* surface reaction cyclo[CCHCHCHCH](a) → CHCHCHCHC(a) on the Ru(10-15) facet: rev-vdW-DF2 (remark: not checked against measurements) energy of reaction with all species adsorbed separately -0.15 eV